Computed values

ZrPt<sub>7</sub> in Fm-3m, No. 225, +1.5% uniaxial strain along [111]; EAM (force field); energy relative to the unstrained cell 1.060 meV/atom; uniaxial stress, positive in tension 1.360 GPa